Calculated properties

Ba₂Pt₃PdGe₄ in P4̄m2, no. 115 by HSE → electronic DOS in a window of about ±0.4 eV centered on the Fermi energy 0.438 states/eV per atom
Mg₂Zn₅O₇ in C2/m, no. 12, cadmium substituting for zinc (Cd(Zn)) (site 1 of 3), 1 out of 15 by GGA-PBEsol → calculated largest energy gap near the Fermi level 1.329 eV, calculated energy gap between occupied and unoccupied states 1.329 eV
ZnSb2 in P21/c, (001) surface, 8.6 Å film by HSE → calculated minimum vertical band gap 1.216 eV
Sc₄RuCu₂Ga in R3̄m, no. 166, tin substituting for gallium (Sn(Ga)), 1 out of 4 by optB86b-vdW → electronic DOS in a window of about ±0.4 eV centered on the Fermi energy 0.626 states/eV per atom
Ba₂Ir₃O₉ in I23, no. 197, cobalt substituting for iridium (Co(Ir)), 1 out of 6 by GGA-PBEsol → electronic DOS in a window of about ±0.4 eV centered on the Fermi energy 0.621 states/eV per atom, spin polarization around the Fermi energy -4.95 %, total spin magnetic moment of the cell 1.075 Bohr magnetons, largest local magnetic moment (spin contribution) 0.490 Bohr magnetons
Nb₂TaMo₅W in Cm, no. 8 by PET-OMat-S (machine-learned potential) → aggregate shear-wave velocity V_S 2.725 km s⁻¹, Debye temperature from elastic constants 357.2 K
Nb4GaSb2 in I4/mcm, (101) surface, 6.7 Å film by r²SCAN → specific surface energy 1.8 J/m²
Ti₂NbCo₃ in Imma, no. 74 by GGA-PBEsol → cell volume per atom 13 Å^3/atom
BaSr₂Zn in C2/m, no. 12 by HISS → electronic DOS in a window of about ±0.4 eV centered on the Fermi energy 0.848 states/eV per atom
MgTi₂Ga₂(100) in P4/mbm, no. 127, 6.9 Å thick layer by r²SCAN → average nearest-neighbour interatomic distance 2.635 Å, slab thickness d between the centres of the outermost atoms 5.511 Å, shortest interatomic distance 2.589 Å
NaAsS₂ in C2/c, no. 15 by r2SCAN+rVV10 (remark: doubtful: it includes the strain energy of another functional's geometry) → enthalpy of formation -0.8 eV per atom
NbIr(101) in P4/mmm, no. 123, 11.4 Å thick layer by HSE (remark: doubtful: the cells may differ in a second way, such as a distortion that only some of them made, so their differences needn't come from the stated change) → electronic DOS in a window of about ±0.2 eV centered on the Fermi energy 0.467 states/eV per atom
MnAu₄Al₂ in I4/mmm, no. 139, magnesium substituting for manganese (Mg(Mn)), 1 out of 4 by GGA-PBEsol → unit-cell edge length a 6.036 Å, c lattice constant 6.573 Å, mean dopant–neighbour distance over the 12 closest atoms 2.859 Å, change in average atomic volume 1.114 %
NaBi2NbO6 in P21/c, (010) surface, 12.1 Å film by HSE → calculated minimum vertical band gap 4.004 eV
Cu₂HgSnTe₄ in I4̄2m, no. 121, bismuth substituting for tin (Bi(Sn)), 1 out of 4 by GGA-PBEsol → calculated energy gap between occupied and unoccupied states 0.000 eV
In₂AlGa₂P₃S₃ in Pmm2, no. 25 by r²SCAN → cell volume per atom 23 Å^3/atom
tetragonal dizinc titanate, manganese substituting for zinc (Mn(Zn)) (4-fold site), 1 out of 8 by LDA+U → total spin magnetic moment of the cell 5 Bohr magnetons, largest local magnetic moment (spin contribution) 4.592 Bohr magnetons
InB₄Sb₅ in Cm, no. 8, neutral vacant antimony site (Va(Sb)) (next to 2 B), 30-atom simulation cell, with respect to the elemental phases by PET-OMAD-S (machine-learned potential) → formation energy 1.1 eV
scheelite-type lanthanum orthoarsenate, tin substituting for arsenic (Sn(As)), 1 out of 4 by r²SCAN → substitutional energy 2.3 eV
wolframite-type zinc tungsten oxide, hydrogen substituting for oxygen (H(O)) (3-fold site), 1 out of 16 by HSE → calculated largest energy gap near the Fermi level 2.902 eV, calculated energy gap between occupied and unoccupied states 1.426 eV, total spin magnetic moment of the cell 1 Bohr magnetons, largest local magnetic moment (spin contribution) 0.415 Bohr magnetons
MnRhNiAl in F4̄3m, no. 216 by GGA-PBEsol → cell volume per atom 13 Å^3/atom
In₂Po₅, sheet by HSE → calculated largest energy gap near the Fermi level 1.427 eV, calculated energy gap between occupied and unoccupied states 1.427 eV
PbSn₂Te₃(010) in Immm, no. 71, 9.5 Å thick layer by HISS+SOC → ionization energy 4.5 eV
WPtNi₂ in I4̄m2, no. 119 by LDA → electronic DOS in a window of about ±0.2 eV centered on the Fermi energy 0.676 states/eV per atom, ⟨v_F⟩ 3.086 10⁵ m/s
Mn₂Fe₃Pd₃Ni₂(110) in P4mm, no. 99, 5.7 Å thick layer by HSEsol (remark: not the ground state) → magnetization M 2.1 μB per atom
InGaSb2 in C222 by HSE → electronic DOS in a window of about ±0.4 eV centered on the Fermi energy 0.327 states/eV per atom
A15 niobium-three-tin in Pm3̄n, no. 223, cobalt substituting for niobium (Co(Nb)), 1 out of 24 by r²SCAN → unit-cell edge length a 5.280 Å, mean dopant–neighbour distance over the 14 closest atoms 3.057 Å, change in average atomic volume -1.373 %
rhodium bromide in C2/m, no. 12 by PBEsol+DMFT → calculated band gap 1.6 eV
ordered Ga₀.₂Al₀.₈P₀.₈As₀.₂ in I4̄, no. 82, tellurium substituting for phosphorus (Te(P)), 1 out of 16 by r2SCAN+D3(BJ)-ATM+SOC (remark: doubtful: it includes the strain energy of another functional's geometry) → substitutional energy 1.8 eV
Pd₂CuSn in P4/mmm, no. 123, neutral copper antisite on the tin site (Cu(Sn)), 32-atom simulation cell, with respect to the elemental phases by vdW-DF3-opt1 (remark: doubtful: it includes the strain energy of another functional's geometry) → formation energy 0.6 eV
In₃AsS₃(010) in Cm, no. 8, 8.1 Å thick layer by r2SCAN+rVV10 → EA 4.3 eV
WIr₃Co₂(110) in C2/m, no. 12, 7.6 Å thick layer by HSE → magnetization M 0.8 μB per atom